Calculated properties

a free-standing (101) film of 5 cation layers cut from tetragonal (P42/nmc) ZrO2, indexed on a 3.6 × 3.6 × 5.2 Å cell, with 2 × (O replaced by 2 F) on each face per 45 Å² cell; r²SCAN+rVV10 (remark: not checked against measurements); mean bond length of surface oxygen with 4 cation neighbours 2.26 Å; mean Bader charge q_B of μ_4-O at the surface -1.35 e